Within r2SCAN+U, BaMnFe3ScO8 in P3 is found to have a crystal density of 4.81 g/cm3 and a signed distance to the hull of all other phases (positive above) of 32 meV atom⁻¹.